PBEsol+DMFT predicts that tetragonal VRh (space group P4/mmm) has a largest long-lived d-shell local moment in the paramagnetic state of 0.399 μ_B, a largest instantaneous d-shell magnetic moment of 1.922 μ_B and a quasiparticle mass enhancement factor m*/mb of 1.371. PBEsol+DMFT predicts that monoclinic FeTaSe3 (space group P2_1/m) (remark: not the ground state) has a largest long-lived d-shell local moment in the paramagnetic state of 2.502 μ_B and a largest instantaneous d-shell magnetic moment of 2.722 μ_B. PBEsol+DMFT predicts that Y2Ni2Cu (space group Immm) has a largest long-lived d-shell local moment in the paramagnetic state of 0.024 μ_B, a largest instantaneous d-shell magnetic moment of 1.001 μ_B and a quasiparticle mass enhancement factor m*/mb of 1.112. PBEsol+DMFT gives orthorhombic LaYMn2Fe2P4 (space group C222) a largest long-lived d-shell local moment in the paramagnetic state of 0.309 μ_B, a largest instantaneous d-shell magnetic moment of 1.897 μ_B and a quasiparticle mass enhancement factor m*/mb of 1.301.